Simulation summary

The etch step (*O)3Si(OH) + HF(g) + HF(g) → (*O)2SiF(OH) + *OH + HF(g) (HF breaking the Si-O back bond, with a second HF as the proton's relay) on hydroxylated low-cristobalite SiO₂(101) with 4.9 non-geminal silanols per nm² (cell area 1.63 nm²) was studied in HSE06-D3(BJ)//r²SCAN+rVV10 (remark: not checked against measurements; a better way to the gas may need less), where its desorption energy of the gaseous product equals 0.55 eV.